DFT results

compound, space group, case, theory, remark, result
reaction NbOCl(g) → NbCl(g) + O(g), -, -, ωB97M-V//ωB97X-D3(BJ), not checked against measurements, D_0 7.41 eV
ZnO, #186, "(0001) intrinsic stacking fault with ...ABABCBCB... stacking, compressed by 3% perpendicular to the plane, with the work term for that constant stress included", r²SCAN, -, dilatation normal to the fault plane 0.016 Å; change in electron potential energy across the fault in the direction of the cation face -0.115 eV
"near-interface V_O at Si(001)/SiO2, interface model 3", -, "2.7 Å from interface 1 in a-SiO2, coordinated by 2 Si", HSE, one site in one model; a metastable level; not converged with the cell's size; this method missed its lab check, (+2/+1) charge transition level above the Si VBM 0.04 eV; (+2/+1) charge transition level below the CBM of Si 1.09 eV; +2/+1 trap level above the valence band edge of amorphous SiO2 3.63 eV; (+2/+1) charge transition level below the CBM of amorphous SiO2 3.84 eV
gaseous Nb(NMe2)5, -, name: pentakis(dimethylamido)niobium, ωB97M-V//ωB97X-D3(BJ), -, Nb 4d weight in the excess-electron MO of the relaxed anion 75 %; N 2p weight in the excess-electron MO of the relaxed anion 15 %; √⟨r²⟩ of the excess-electron orbital at the anion's equilibrium structure 1.8 Å